crystal; symmetry; case; theory; energy relative to the unstrained cell [meV/atom]; uniaxial stress, positive in tension [GPa]
Sc2InGaN4; R3m; uniaxial [0001] strain of +2.4%; DFT-PBEsol; 7.061; 8.880